- IrTa (Pmma, orthorhombic), Cd atom occupying an Ir lattice site (CdIr) (site 2 of 2), 1-in-12 replacement: HSE06 hybrid DFT substitution energy 2.66 eV
- TaHf2S5Te (P1, triclinic), Se atom occupying a S lattice site (SeS) (site 2 of 5), 1-in-20 replacement: rVV10 substitution energy 0.62 eV